Calculated properties

According to r²SCAN, Zn-doped 3C-SiC (F-43m, 7.6×10²⁰ cm⁻³, 1.56% of C sites substituted) (periodically repeated neutral dopants, lattice constants fixed at the undoped r2SCAN values, no SOC) (remark: not checked against measurements) has a computed mean position of the majority-spin Zn p level in the band gap with respect to the valence band top of 1.24 eV, a computed lower edge of the majority-spin Zn p in-gap level relative to the valence band maximum of 0.90 eV, a computed maximum energy of the majority-spin Zn p-derived gap states above the VBM of 1.50 eV, an occupancy of the majority-spin Zn p level in the band gap of 100 % and an on-site Zn contribution to the majority-channel Zn p state in the forbidden gap of 28 %.